SiO2 layer on the 4H-SiC(1-100) surface, Si atom (bonded to 4 O at 1.61 to 1.65 Å; 4.3 Å into the amorphous SiO2 from the interface) in a stack by r2SCAN ΔSCF on HSE06 geometries (remark: atoms' shifts narrowly missed their lab check; one small model of the interface; the frozen core made Si's shifts 12% too large in test molecules; includes this model's interface dipole) → Si 2p BE shift (reference: mean peak position inside the 4H-SiC) 2.80 eV
gadolinium-doped wurtzite GaN (16.7% of cation sites), (0001) film at -1% biaxial strain, one quasi-random Ga40Gd8N48 cell, single domain by r2SCAN+rVV10 → clamped-ion piezoelectric stress constant e33 -0.94 C/m2, relaxed-ion minus clamped-ion piezoelectric constant e33 1.93 C/m2, clamped-ion elastic stiffness constant c33 399 GPa
hydroxylated α-Al2O3(0001) slab bearing 15.3 bridging OH per square nanometer of surface, band of the O-H stretch of hydrogen-bonded OH bonded to two Al (the higher in wavenumber of 2 such; one mode per cell) at the reacting site after the step O-H* + MoCl5 → O-MoCl4* + HCl, 1.4 nm² cell by r2SCAN+rVV10 (remark: the product may have lower forms) → d_avg of the bonds involved in the stretching mode 0.969 Å, k_∥ (Cartesian, interatomic, along the bond) 45.3 eV/Å², d(H···O) 1.98 Å
OH-terminated amorphous HfO2 (6.7 OH nm⁻²), reaction O-[C6H11]* + Ru(EtCp)2 → O-Ru(EtCp)* + [C6H11]EtCp (Ru(EtCp)2 = bis(ethylcyclopentadienyl)ruthenium) at a full inhibitor layer of 3-hexyne (bound by hexyne + H* → C6H11*; 2.5 per nm²), 1.19 nm² cell by ωB97M-V//r2SCAN+rVV10 (remark: not checked against measurements; one patch of a glass that a learned potential made) → reaction energy from the separated reactants to the adsorbed products 1.53 eV
a-InGaO (In:Ga = 3:1), O atom (bonded to 2 In and 1 Ga; 3.13 Å from the defect) at an O vacancy (charge +2; the missing O was bonded to 2 In and 1 Ga; nearest metals In at 2.1 Å, Ga at 2.4 Å, In at 2.8 Å, In at 3.1 Å and In at 3.5 Å) by r2SCAN (remark: such values missed their lab check; a learned potential made the glass; includes a lasting rearrangement of the glass) → ¹⁷O C_Q 4.44 MHz, asymmetry parameter η of the electric field gradient tensor 0.61
an O vacancy holding one H in amorphous In-Zn oxide (In:Zn = 1:3), mean over sites by HSE06 (relaxed in HSE06) + transition-state theory with r2SCAN prefactors (remark: a learned potential made the glass; not checked against measurements; only 10 of 21 sites gave a value; in r2SCAN it would probably ionise first at some sites) → log10 k_hop(100 °C) in s⁻¹, minimum-E_a H migration between metal cations, defect charge +1 -5.0, log10 k_hop(250 °C) in s⁻¹, minimum-E_a H migration between metal cations, defect charge +1 0.4, log10 k_hop(400 °C) in s⁻¹, minimum-E_a H migration between metal cations, defect charge +1 3.3
amorphous Ga-Zn oxide (Ga:Zn = 1:5), Zn atom (with a share of the trapped electrons; neighbours O at 1.95 and 1.96 Å; H at 2.00 Å; nearest metal Zn at 2.46 Å; 1.44 Å from the defect) at an O vacancy holding one H (charge -1; as H on metal; the missing O was bonded to 4 Zn; nearest metals Zn at 1.4 Å, Zn at 1.6 Å, Zn at 1.8 Å, Zn at 2.2 Å and Zn at 3.6 Å) by LAK ΔSCF on r2SCAN geometries (remark: not checked against measurements; a learned potential made the glass; metals trap two of the electrons, and in HSE06 such forms are almost never as stable as charge +1; without the cell's charged background, about 0.2 eV higher per unit of positive charge) → zinc 2p core-level binding energy minus its mean value in the film without defects 0.23 eV
GaN (gallium nitride), phosphorus-fluorine pair (P(N)–F(i)), charge -1, atom: Ga with 3 N at 1.94 Å and 1 P at 2.15 Å, 2.2 Å from the defect by PBEsol ΔSCF on r2SCAN geometries (remark: such values missed their lab check, which had only other elements) → Ga 2p binding energy shift with respect to the pristine bulk -0.54 eV
amorphous InGaZnO_x (In/Ga/Zn molar ratio 2/1/2), O atom (neighbours Zn at 1.99 Å (which has 4 O), In at 2.05 Å (4 O), In at 2.12 Å (5 O), Zn at 2.12 Å (4 O); 3.0 Å from the defect) at an O vacancy (charge 0; the missing O was bonded to 1 In, 1 Ga and 1 Zn; nearest metals Ga at 1.6 Å, Zn at 1.6 Å, In at 2.0 Å, In at 3.5 Å and Ga at 3.6 Å) by LAK ΔSCF on r2SCAN geometries (remark: not checked against measurements; a learned potential made the glass) → oxygen 1s core-level binding energy minus its mean value in the film without defects -0.32 eV
NH2/NH-terminated β-Si3N4(0001) (6.0 NH2 nm⁻², 6.0 NH nm⁻²), band of the antisymmetric N-H stretch of weakly hydrogen-bonded NH2 bonded to Si (9 modes per cell), 1.5 nm² cell by r2SCAN+rVV10 → d_avg of the bonds involved in the stretching mode 1.011 Å, k_∥ (Cartesian, interatomic, along the bond) 41.8 eV/Å², d(H···N) 2.24 Å
low-density amorphous InGaZnO4 (5.53 g/cm³), Ga atom (bonded to 4 O at 1.79 to 1.85 Å), defect-free, quenched sample 1 by HSE06 on r2SCAN geometries (remark: such values missed their lab check; a learned potential made the glass) → quadrupole interaction constant C_Q of the ⁷¹Ga nucleus -11.0 MHz
amorphous SiO2 with 4.1 OH per nm², reaction O-H* + MoOF4 → O-MoF4(OH)*, 1.45 nm² cell, gas at 10 Pa by transition-state theory on optB88-vdW//r2SCAN+rVV10 (remark: r2SCAN+rVV10 missed its lab check on sticking probabilities; one patch of a glass that a learned potential made; the product can fall back, so it assumes a further step that takes 1 s; the slab has a lower form; with estimated vibrations) → log10 of the net rate per site in s⁻¹ at 150 °C, for this reaction in the absence of competing ones -9.0, log10 of the net rate per site in s⁻¹ at 250 °C, for this reaction in the absence of competing ones -9.9, log10 of the net rate per site in s⁻¹ at 350 °C, for this reaction in the absence of competing ones -10.6, log10 of the net rate per site in s⁻¹ at 450 °C, for this reaction in the absence of competing ones -11.1
amorphous InGaZnO_x (In/Ga/Zn molar ratio 1/3/2), O atom (bonded to 3 Ga; 3.94 Å from the defect) at an O vacancy holding two H (charge +2; as one H on metal and a hydroxyl; the missing O was bonded to 1 Ga and 3 Zn; nearest metals Ga at 1.7 Å, Zn at 2.1 Å, Zn at 2.2 Å, Zn at 2.7 Å and Ga at 3.0 Å) by r2SCAN (remark: not checked against measurements; a learned potential made the glass; includes a lasting rearrangement of the glass; without the cell's charged background, about 0.2 eV higher per unit of positive charge; with the core hole its sign may differ) → initial-state O 1s core-level binding energy shift relative to the O average in the defect-free film 0.56 eV, change in the atom's initial-state O 1s binding energy on introducing the defect 0.13 eV
an isolated pair of neutral Ne and Ag atoms, lowest electronic state found, relative to the separate atoms by scalar-relativistic Hartree-Fock (remark: not checked against measurements) → two-body interaction energy at 1.8 Å separation 2.751 eV, two-body interaction energy at 2 Å separation 1.346 eV, two-body interaction energy at 2.2 Å separation 0.712 eV, two-body interaction energy at 2.4 Å separation 0.403 eV, two-body interaction energy at 2.6 Å separation 0.240 eV, two-body interaction energy at 2.8 Å separation 0.149 eV
gas-phase dissociative ionization e⁻ + MgH(OEt) → MgH + OEt⁺ (rearranged) + 2 e⁻ by CCSD(T)//ωB97X-D3(BJ) (remark: not checked against measurements) → minimum energy thermochemically required for the reaction at 0 K 10.59 eV
bixbyite indium(III) oxide (space group Ia-3, no. 206), magnesium substituting for indium, C2-symmetric In site, charge -1, no free-carrier scattering, 1e20 defects/cm³ by HSE06 (partly with r2SCAN force constants) + T-matrix and Boltzmann transport (remark: the same calculation in r2SCAN missed its lab check on dopants that give free carriers; the defect's scattering is probably a little low) → average defect scattering rate of 0.5 THz phonons from the force-constant difference alone 0.0038 ns⁻¹, average defect scattering rate of 1 THz phonons from the force-constant difference alone 0.063 ns⁻¹, average defect scattering rate of 1.5 THz phonons from the force-constant difference alone 0.36 ns⁻¹, average defect scattering rate of 2 THz phonons from the force-constant difference alone 1.4 ns⁻¹, average defect scattering rate of 3 THz phonons from the force-constant difference alone 16 ns⁻¹, average defect scattering rate of 4 THz phonons from the force-constant difference alone 44 ns⁻¹
4H-silicon carbide (space group P6_3mc, no. 186), nitrogen-vacancy pair (N(Si)–v(Si)), in the lowest form on its migration path by PBEsol (remark: the supercell may bias an open shell's anisotropy; not checked against measurements) → minimum principal component of the elastic dipole tensor, charge state -2, Fermi level at the valence band maximum (positive for expansion) -21.7 eV, middle principal elastic dipole moment at charge -2, Fermi level at VBM (sign convention: positive expands the crystal) -9.6 eV, highest principal component of the elastic dipole tensor, P_max (charge state -2, Fermi level at the valence band maximum, positive for expansion of the host) -7.5 eV
a-InZnO (In:Zn = 1:2), In atom (bonded to 5 O; 3.07 Å from the defect) at interstitial H (charge -1; as a hydroxyl; nearest metals Zn at 2.4 Å, In at 2.4 Å, In at 2.8 Å, Zn at 3.0 Å and In at 3.0 Å) by r2SCAN (remark: such values missed their lab check, which had only other elements; a learned potential made the glass; it may ionize in a larger cell; metals trap two of the electrons, and in HSE06 such forms are almost never as stable as charge +1) → quadrupole coupling constant C_Q of ¹¹⁵In -79 MHz, asymmetry parameter η of the electric field gradient tensor 0.79
diamond cubic Si (space group Fd-3m), Fe on Si's site, charge -1, 1 unpaired electron, no free-carrier scattering, 1e20 defects/cm³ by HSE06 (partly with r2SCAN force constants) + T-matrix and Boltzmann transport (remark: the same calculation in r2SCAN missed its lab check on dopants that give free carriers; leaves out scattering by the defect's spin or reorientation; rough, as its electronic state depends on the k-points) → decrease in the lattice contribution to the thermal conductivity at 300 K 74 %, excess thermal resistivity at 300 K 16 m K/kW
amorphous InGaZnO_x (In/Ga/Zn molar ratio 10/1/1), In atom (bonded to 6 O; 3.99 Å from the defect) at an O vacancy holding one H (charge +1; as H on metal; the missing O was bonded to 3 In; nearest metals In at 2.0 Å, In at 2.3 Å, In at 2.4 Å, In at 3.1 Å and In at 3.6 Å) by r2SCAN (remark: not checked against measurements; a learned potential made the glass; without the cell's charged background, about 0.2 eV higher per unit of positive charge; with the core hole its sign may differ) → initial-state In 1s core-level binding energy shift relative to the In average in the defect-free film -0.12 eV, change in the atom's initial-state In 1s binding energy on introducing the defect -0.10 eV
hydroxylated m-ZrO2(-111) surface (4.5 bridging OH/nm²), tricarbonyl(trimethylenemethane)ruthenium adsorbed on a full inhibitor layer of bis(dimethylamino)dimethylsilane (bound by SiMe2(NMe2)2 + H* → SiC4H12N* + C2H7N; 2.3 per nm²), 1.33 nm² cell by HSE06-D3(BJ)//r2SCAN+rVV10 (remark: not checked against measurements; the reference layer relaxed to a lower form) → adsorption energy for molecular (undissociated) adsorption, negative if favorable -0.42 eV
H2 adsorbed on (112)-oriented, Si-terminated tetragonal MoSi2 after predeposition of 12.1 Si atoms per nm², 1.24 nm² cell by rev-vdW-DF2 (remark: this method missed its lab check on clean surfaces) → surface binding energy of the adsorbate, E_b (negative if bound) -0.07 eV, weakening of adsorption relative to the clean surface (positive if weaker) -0.01 eV
Si(OH)3-OGe(OH)3(aq), before any attack on the bond shown by the dash by B3LYP-D4/C-PCM → silicon–oxygen separation along the bond to the leaving group 1.628 Å
La3Sn4 (space group Cmcm, no. 63), r2SCAN structure, axes a < b < c by LAK + Boltzmann transport with a constant relaxation time (remark: the same calculation in r2SCAN missed its lab check on Hall coefficients for a constant mean free path) → ordinary Hall coefficient R_0 at 295 K in a weak field parallel to a (negative for electron-like carriers) 11.5 ×10⁻¹⁰ m³/C, weak-field ordinary Hall coefficient at 295 K with the magnetic field along the b axis 16.0 ×10⁻¹⁰ m³/C, initial slope dρ_H/dB of the ordinary Hall resistivity at 295 K for B ∥ c (negative if electron-like) 18.2 ×10⁻¹⁰ m³/C, ordinary Hall effect (OHE) coefficient averaged over orientations at 295 K (weak field, negative for electrons) 15.2 ×10⁻¹⁰ m³/C
ZnO (wurtzite), Li content 4.17% and B content 4.17% of cation sites, stress-free, one quasi-random Zn44Li2B2O48 cell by r2SCAN+rVV10 (remark: the same calculation in HSE06 missed its lab check) → calculated band gap (counting any defect levels) 1.26 eV
clean (110) surface of molybdenum, MoO2Cl2 adsorbed on a full inhibitor layer of hexafluoroacetylacetone (enol) (bound by Hhfac → C5HO2F6* + ½ H2; 2.6 per nm²), 1.54 nm² cell by rev-vdW-DF2//r2SCAN+rVV10 (remark: not checked against measurements; it binds more strongly between the inhibitors) → adsorption energy for molecular (undissociated) adsorption, negative if favorable -0.29 eV
splitting of a free SiCl2(NCO) molecule into neutral SiCl(NCO) and Cl fragments by PBE0-D3(BJ)//ωB97X-D3(BJ) (remark: not checked against measurements) → bond strength (BDE, 0 K) 3.04 eV
2H-molybdenum disulphide, sodium substituting for molybdenum by r2SCAN+rVV10 (remark: this charge state isn't settled) → Q_Bader(Na), q = -1 0.81 e, Q_Bader(Na), q = -2 0.81 e
In-doped rocksalt Al0.83Sc0.17N with 16.7% of the cation sites substituted, stress-free, one quasi-random Al32Sc8In8N48 cell by PBEsol (remark: the same calculation in r2SCAN+rVV10 missed its lab check) → relative energy with respect to the wurtzite phase 240.3 meV per formula unit
NiSi (MnP-type), (110) twin boundary, Sb on Si site, one solute atom per 0.68 nm² by r2SCAN (remark: not checked against measurements; the fracture surfaces are metastable) → ΔW_sep per solute atom (Rice-Wang), as-cleaved solute site, negative for embrittlement -1.01 eV, Δ(2γ_int), solute left at its as-cleaved site -0.24 J/m², free-surface segregation energy ΔE_seg^FS in NiSi, relative to the solute on a substitutional bulk site, with the solute where cleavage leaves it (negative = segregation favored) -1.23 eV
Rh (rhodium metal) (space group Fm-3m, no. 225), freestanding (110) thin film (t = 0.67 nm), 5 atomic layers, with 9.8 N atoms/nm² adsorbed in an ordered layer on the top face by RPBE on rescaled r2SCAN geometries (remark: this method missed its lab check on elements' work functions) → WF (avg. of top and bottom faces) 4.49 eV
Si-doped polar orthorhombic HfO2 (Pca2₁) with Si on 6.25% of cation sites, stress-free, one quasi-random Hf30Si2O64 cell, single domain, axis 1 the long one and 3 along the polarization as counted from fluorite by HSE06 (remark: not checked against measurements; uncertain, as one strain is very soft) → d33 -6.2 pm/V, d31 -17.3 pm/V, d32 1.8 pm/V, d15 -44.4 pm/V, d24 5.0 pm/V